{"compound": "Ag3AuSc", "space_group": "Cm", "method": "r2SCAN", "nearest neighbours (Sc–Au) [Å]": 2.85, "nearest neighbours (Ag–Ag) [Å]": 2.89}
{"compound": "Sc2Pd2Ag", "space_group": "C2/c", "method": "r2SCAN", "width of hyperbolic range [eV]": 0.00, "mean interband ε2 from 800 to 2500 nm": 36}
{"compound": "TiCo3Ga2", "space_group": "P4/mmm", "method": "r2SCAN", "electrons per atom (filled shells, Ga 4p)": 2.5, "band centre from the Fermi level (filled shells, Ga 4p) [eV]": -4.43}
{"compound": "Cd2ClH3O3", "space_group": "Pnma", "method": "r2SCAN", "field gradient Vzz (Cl) [×10²¹ V/m²]": 2.02, "field gradient's asymmetry (Cl)": 0.41, "quadrupole coupling size (Cl) [MHz]": 4.00, "highest NQR line (Cl) [MHz]": 2.05}
{"compound": "Y2Ni6Ge3", "space_group": "P-62m", "method": "r2SCAN", "mean Bader basin volume (Y) [Å³]": 14.5, "mean Bader basin volume (Ni) [Å³]": 14.0, "mean Bader basin volume (Ge) [Å³]": 17.7}
{"compound": "CeLiS4Zr", "space_group": "Imma", "method": "r2SCAN", "net magnetic moment [μB per atom]": 0.14}
{"compound": "MnMoS4", "space_group": "P-6m2", "method": "r²SCAN+rVV10", "mean electron effective mass [electron masses]": 1.80}
{"compound": "AuGaScZn", "space_group": "F-43m", "method": "r2SCAN", "states at the Fermi level [per eV per atom]": 0.27}
{"compound": "CuFe5Ni6", "space_group": "Cmmm", "method": "r2SCAN", "resistivity times mean free path along worst axis [×10⁻¹⁶ Ω m²]": 12.0, "spin polarisation of current [%]": 75}
{"compound": "GaNb5Sn2", "space_group": "I4/mcm", "method": "r2SCAN", "states at Fermi level with spin-orbit coupling [per eV per atom]": 0.54}
{"compound": "γ-O8P2Zn3", "method": "r2SCAN", "electrons per atom (filled shells, Zn 3d)": 9.9, "band centre from the valence band top (filled shells, Zn 3d) [eV]": -4.02, "electrons per atom (filled shells, P 3p)": 1.0, "band centre from the valence band top (filled shells, P 3p) [eV]": -5.24, "electrons per atom (filled shells, O 2p)": 5.2, "band centre from the valence band top (filled shells, O 2p) [eV]": -3.10}
{"compound": "N2NbOY", "space_group": "Pmc2_1", "method": "r²SCAN + spin-orbit coupling", "r2SCAN gap with the coupling [eV]": 2.42}
{"compound": "Pa2H2SeS", "space_group": "P-3m1", "method": "r2SCAN", "nearest neighbours (Pa–H) [Å]": 2.22, "nearest neighbours (Pa–S) [Å]": 2.85, "nearest neighbours (H–Se) [Å]": 2.97}
{"compound": "Bi2Mg4O9", "space_group": "P-3c1", "method": "r2SCAN", "electrons per atom (filled shells, Bi 6s)": 1.0, "band centre from the valence band top (filled shells, Bi 6s) [eV]": -8.37, "electrons per atom (filled shells, Bi 6p)": 1.1, "band centre from the valence band top (filled shells, Bi 6p) [eV]": -3.61, "electrons per atom (filled shells, O 2p)": 5.2, "band centre from the valence band top (filled shells, O 2p) [eV]": -1.66}
{"compound": "SrCd3O4", "space_group": "Cmmm", "method": "r2SCAN", "mean Bader charge (Sr) [e]": 1.54, "mean Bader charge (Cd) [e]": 1.22, "mean Bader charge (O) [e]": -1.30}
{"compound": "BiNiTi", "space_group": "Pmma", "method": "r²SCAN+rVV10", "nearest neighbours (Ni–Ni) [Å]": 2.37, "nearest neighbours (Ti–Ni) [Å]": 2.53, "nearest neighbours (Ni–Bi) [Å]": 2.65}
{"compound": "AgF5Ru", "space_group": "C2/c", "method": "r2SCAN", "electron density of states mass [m_e]": 25, "effective density of conduction states at 300 K [per cm³]": 3.1e+21, "distance to the next conduction band of its spin [eV]": 0.26, "hole mass [m_e]": 9.4, "hole density of states mass [m_e]": 16, "effective density of valence states at 300 K [per cm³]": 1.7e+21}
{"compound": "Rh4Sb3ScSr2", "space_group": "P-4m2", "method": "r2SCAN", "interband ε2 (0.5 eV)": 54, "interband ε2 (0.75 eV)": 39, "interband ε2 (1 eV)": 28, "interband ε2 (1.25 eV)": 17, "interband ε2 (1.5 eV)": 15, "interband ε2 (2 eV)": 11}
{"compound": "Sr3Pt2Si2", "space_group": "Immm", "method": "r2SCAN", "resistivity times mean free path along worst axis [×10⁻¹⁶ Ω m²]": 68.8}
{"compound": "B2InRu5Y2", "space_group": "P4/mbm", "method": "r2SCAN", "colour CIELAB (L*)": 70, "colour CIELAB (a*)": 10, "colour CIELAB (b*)": -2, "colour CIELAB (C*)": 10}
{"compound": "Y4Mg3Ir", "space_group": "P4/mmm", "method": "r2SCAN", "log moment slope with log volume": -2.82, "hydrostatic bulk modulus [GPa]": 49.1}
{"compound": "Ag2BaIn3", "space_group": "Cmcm", "method": "r2SCAN", "formation energy [eV per atom]": -0.35}
{"compound": "Hg2In3NiY3", "space_group": "P-62m", "method": "r2SCAN", "resistivity times mean free path along worst axis [×10⁻¹⁶ Ω m²]": 60.9}
{"compound": "Cs2F6KNp", "space_group": "R-3m", "system": "Np-237 Mossbauer data", "method": "r2SCAN", "isomer shift against NpAl2 (Np) [mm/s]": 34}
{"compound": "Cs2PbCrBr6", "space_group": "I4/mmm", "method": "r²SCAN+U+rVV10", "sizes of spin moments (with spin-orbit coupling, Cr) [μB]": 3.55}
{"compound": "Br6InPbY", "space_group": "P-31c", "method": "r²SCAN+rVV10", "quadrupole coupling size (In) [MHz]": 13.9, "highest NQR line (In) [MHz]": 2.31, "field gradient Vzz (Br) [×10²¹ V/m²]": -12.0, "field gradient's asymmetry (Br)": 0.25, "quadrupole coupling size (Br) [MHz]": 89.7, "highest NQR line (Br) [MHz]": 45.3}
{"compound": "Tl2SrNpBr8", "space_group": "P2/m", "method": "r²SCAN+rVV10", "magnetisation [T]": 0.077}
{"compound": "AsAuK2S4", "space_group": "P2_1/m", "method": "r²SCAN+rVV10", "calculated least direct gap [eV]": 1.05, "calculated band gap with spin-orbit coupling [eV]": 1.00}
{"compound": "NbVF6", "space_group": "Fm-3m", "method": "r²SCAN+U", "electron density of states mass [m_e]": 19, "effective density of conduction states at 300 K [per cm³]": 2.1e+21, "distance to the next conduction band of its spin [eV]": 0.00, "hole mass [m_e]": 7.5, "hole density of states mass [m_e]": 8.5, "effective density of valence states at 300 K [per cm³]": 6.3e+20}
{"compound": "BiKO8W2", "space_group": "C2/c", "method": "r²SCAN shifted to the HSE06 gap + spin-orbit coupling", "onset of direct absorption at 1 per μm [eV]": 3.78, "calculated onset above band gap [eV]": 0.14, "onset of direct absorption at 10 per μm [eV]": 3.82, "direct absorption at 589 nm [per μm]": 0.00, "efficiency of an ideal solar cell 0.5 μm thick by direct absorption [%]": 0.3}
{"compound": "BLa2Pd8", "space_group": "Amm2", "method": "r2SCAN", "states at the Fermi level [per eV per atom]": 0.37}
{"compound": "Ho2Li3PmTe6", "space_group": "C2/m", "method": "r²SCAN+rVV10 shifted to the HSE06 gap", "remark": "4f levels left out", "calculated onset above band gap [eV]": 1.25, "onset of direct absorption at 10 per μm [eV]": 2.82, "direct absorption at 589 nm [per μm]": 0.00, "efficiency of an ideal solar cell 0.5 μm thick by direct absorption [%]": 4.7}